Computed values

According to GGA-PBEsol, Fe2Ni (space group C2/m) (+0.5% biaxial strain in the (001) plane) has a longest Fe–neighbour distance in the first coordination sphere of 2.557 Å and an ε_⊥ (normal to the (001) plane) of -0.564 %. At the GGA-PBE level, α-FeHO2 (uniaxial [100] strain of +1%) shows a longest Fe–neighbour distance in the first coordination sphere of 2.176 Å and an avg. transverse strain ε_T of -0.285 %. At the GGA-PBE level, Fe3Ni2 (space group C2/m) (uniaxial [001] strain of -1.5%) shows a longest Fe–neighbour distance in the first coordination sphere of 2.854 Å and an avg. transverse strain ε_T of 0.279 %. At the GGA-PBEsol level, FeNi (space group Fmmm) shows a longest Fe–neighbour distance in the first coordination sphere of 2.646 Å. According to GGA-PBE, ordered FeGa1.5Al1.5 (space group P2/m) ((001) biaxial strain, ε = +0.5%) has a longest Fe–neighbour distance in the first coordination sphere of 2.774 Å and an ε_⊥ (normal to the (001) plane) of -0.341 %. According to GGA-PBEsol, Fe2PtNi (space group Cmmm) has a longest Fe–neighbour distance in the first coordination sphere of 2.612 Å. At the GGA-PBEsol level, C2Co3Fe3Pb2 (space group Pmmm) ((100) biaxial strain, ε = +1.5%) shows a longest Fe–neighbour distance in the first coordination sphere of 1.969 Å and an ε_⊥ (normal to the (100) plane) of -0.979 %. According to GGA-PBE, CoFeNi (space group P2/m) (uniaxial [001] strain of +1.6%) has a longest Fe–neighbour distance in the first coordination sphere of 2.601 Å and an avg. transverse strain ε_T of -0.351 %. According to GGA-PBEsol, B2FeNi (space group Amm2) ((001) biaxial strain, ε = -0.5%) has a longest Fe–neighbour distance in the first coordination sphere of 2.118 Å and an ε_⊥ (normal to the (001) plane) of 0.388 %. At the GGA-PBE level, Na2FeO4 (space group Cmcm) (-1.6% biaxial strain in the (001) plane) shows a longest Fe–neighbour distance in the first coordination sphere of 1.665 Å and an ε_⊥ (normal to the (001) plane) of 1.159 %. At the GGA-PBEsol level, As2FePdSe2 (space group P2_1) (at 2.5 GPa) shows a longest Fe–neighbour distance in the first coordination sphere of 2.375 Å and a volumetric change of -1.761 %. According to GGA-PBE, FeNi2Pt (space group Pmm2) ((001) biaxial strain, ε = -1.5%) has a longest Fe–neighbour distance in the first coordination sphere of 2.722 Å and an ε_⊥ (normal to the (001) plane) of 1.716 %. At the GGA-PBEsol level, Co3FeMnPd3 (space group P2/m) ((010) biaxial strain, ε = +1.5%) shows a longest Fe–neighbour distance in the first coordination sphere of 2.665 Å and an ε_⊥ (normal to the (010) plane) of -1.980 %. According to GGA-PBEsol, FeMnNiO4 (space group Imma) (at 7.5 GPa) has a longest Fe–neighbour distance in the first coordination sphere of 1.873 Å and a volumetric change of -3.553 %. At the GGA-PBEsol level, FeMnNiPt (space group Pmmm) ((100) biaxial strain, ε = +2%) (remark: not the ground state) shows a longest Fe–neighbour distance in the first coordination sphere of 2.633 Å and an ε_⊥ (normal to the (100) plane) of -2.244 %. At the GGA-PBE level, Co2Fe5 (space group Fmmm) shows a longest Fe–neighbour distance in the first coordination sphere of 2.474 Å. According to GGA-PBE, FeHSe2 (space group Pnnm) ((001) biaxial strain, ε = -1%) has a longest Fe–neighbour distance in the first coordination sphere of 2.421 Å and an ε_⊥ (normal to the (001) plane) of 0.646 %. At the GGA-PBEsol level, FeCoPdNi (space group Pmmm) (-2% uniaxial strain along [100]) shows a longest Fe–neighbour distance in the first coordination sphere of 2.593 Å and an avg. transverse strain ε_T of 0.817 %.